Calculated properties

YScAgIn in F-43m, neutral Y-on-In antisite, 32-atom cell, from the pure elements; r²SCAN+SOC; defect formation energy: 3.08 eV
In₂Ga₅As₆Sb in #160, neutral point defect Oᵢ, 42-atom supercell, referenced to the pure elements; r²SCAN+D4 (remark: doubtful: it includes the strain energy of another functional's geometry); defect formation energy: -1.11 eV
Sr₂Zn₄AlGe₃ (strontium zinc aluminum germanide) in #115, neutral point defect Bᵢ, 30-atom supercell, referenced to the pure elements; HSE06 (remark: doubtful: it includes the strain energy of another functional's geometry); defect formation energy: 2.27 eV
YAg9Bi2 in P-1, neutral Bi vacancy, 36-atom cell, from the pure elements; r²SCAN; defect formation energy: 0.94 eV
Ga₃AlPAs₃ in #25, neutral point defect P_Al, 32-atom supercell, referenced to the pure elements; HSE06 (remark: doubtful: it includes the strain energy of another functional's geometry); defect formation energy: 3.45 eV
Ge₄SSe₃ in #6, neutral point defect Seᵢ, 32-atom supercell, referenced to the pure elements; r²SCAN+rVV10; defect formation energy: 1.41 eV
NbMn₂ Laves phase, neutral point defect Vac_Nb, Nb-rich limit, 36-atom supercell; OFR2 (remark: doubtful: it includes the strain energy of another functional's geometry); defect formation energy: 3.20 eV
MoSSe in #51, neutral point defect Vac_S, 24-atom supercell, referenced to the pure elements; PET-MAD-S 1.6+D3(BJ) (machine-learned potential); defect formation energy: 3.16 eV